DFT results

According to HSE, a two-dimensional structure of BiSbTe3 in R3m (layer number N = 1) has a computed minimum direct band gap of 1.388 eV.

According to MS2, Mg2SnSiAs4 in I-4 has a computed minimum direct band gap of 1.598 eV.

According to HSE, a (11-20) film of Cs2KI3 (about 10 Å thick ({110} on the underlying cubic axes), with Tl for the outermost Cs) has a computed minimum direct band gap of 3.981 eV.

According to HSE, the (100) surface of CaPtH4 in Immm (5.8 Å film) has a computed minimum direct band gap of 2.361 eV.

According to HSE, the (110) surface of LaTaO4 in Cmc21 (7.6 Å film) has a computed minimum direct band gap of 5.371 eV.

At the HSEsol level, SrCF in C2/m shows a computed minimum direct band gap of 5.119 eV.

At the r²SCAN level, the GaAlTe3 (010) surface in Cc (d_slab = 12.6 Å) shows a computed minimum direct band gap of 1.237 eV.

According to HSE, KHS (potassium sulfhydrate) in Pmc2_1 has a computed minimum direct band gap of 4.106 eV.

According to HISS+SOC, a two-dimensional structure of Ga4Se3S in C2/m (layer number N = 1) has a computed minimum direct band gap of 3.344 eV and a harmonic mean of the directional hole effective masses of 3.612 m0.

At the HSE12s level, the SnSi2Ge3 (010) surface in Cmc2_1 (hydrogen-terminated film, 10.5 Å thick) shows a computed minimum direct band gap of 0.572 eV.

According to GGA-PBEsol, the CsKCd2P2 (11-20) surface in P-3m1 (d_slab = 4.4 Å) has a computed minimum direct band gap of 1.185 eV.

According to HSE, the (110) surface of RaF2 in Fm-3m (6.7 Å film) has a computed minimum direct band gap of 6.663 eV.